r2SCAN run on ZnSe (space group F-43m), Se vacancy at the Zn core of the 30° Shockley partial, Burgers vector 1/6⟨112⟩, line along ⟨110⟩, glide plane (111), core structure: glide set, unreconstructed, one defect per 16.0 Å of line finished: lowest-energy site to core center distance (q = 0) = 2.4 Å, ΔV/V (Voronoi) of its most favorable site in the clean core (q = 0) = -1.7 %
PBEsol run on W (space group Im-3m), interstitial Cl at the 1/2⟨111⟩ edge dislocation, Burgers vector 1/2⟨111⟩, line along ⟨112⟩, glide plane (110), one defect per 7.7 Å of line finished: distance r from the core center, most stable site = 1.5 Å